Calculated properties

acac ligand transfer from adsorbed Ir(acac)2 to the Ir(100) surface leaving adsorbed Ir(acac), acac: acetylacetonate by optB88-vdW//rev-vdW-DF2 (remark: this method puts whole depositions too far uphill) => surface reaction energy ΔE, each adsorbate in its own cell -0.29 eV
the reaction Rh(CH2CHCH2)2* + O* → Rh(CH2CHCH2)* + CH2CH(CH2)O* on Rh(100) by r2SCAN+rVV10//rev-vdW-DF2 (remark: this method puts whole depositions too far uphill) => surface reaction energy ΔE, each adsorbate in its own cell 0.70 eV